scandium orthoaluminate (R3c)
functional: DFT-r2SCAN
crystal density: 4.08 g/cm3
energy above the lowest-energy combination of other phases: 55 meV per atom
E<sub>coh</sub>: 6.76 eV/atom
measured: ScAlO3 (perovskite, Pnma): density 4.28 g/cm³

HfNbO4 (Cmmm)
functional: r²SCAN+rVV10
crystal density: 7.61 g/cm3
energy above the lowest-energy combination of other phases: 105 meV per atom
E<sub>coh</sub>: 7.39 eV/atom

manganese monoselenide (P6<sub>3</sub>/mmc)
functional: DFT-r2SCAN
crystal density: 5.60 g/cm3
energy above the lowest-energy combination of other phases: 27 meV per atom
E<sub>coh</sub>: 3.79 eV/atom
measured: MnSe (Fm-3m): cohesive energy 680 kJ/mol (heats of formation); MnSe (cubic, Fm-3m): density 5.59 g/cm³ (288 K)

SrRh2Si2 (I4/mmm)
functional: DFT-r2SCAN
crystal density: 6.46 g/cm3
energy above the lowest-energy combination of other phases: -108 meV per atom
E<sub>coh</sub>: 5.39 eV/atom
DOS at E<sub>F</sub>: 0.26 per eV per atom